amorphous InGaZnO4 of low density (5.53 g/cm³), 24 Zn atoms, defect-free, quenched sample 2 / DFT-r2SCAN (remark: not checked against measurements; a learned potential made the glass) / initial-state Zn 1s core-level shift (CLS) from the mean binding energy of all Zn sites, averaged over the 15 with 4 O nearest neighbours: 0.02 eV / initial-state Zn 1s core-level shift (CLS) from the mean binding energy of all Zn sites, averaged over the 7 with 5 O nearest neighbours: -0.29 eV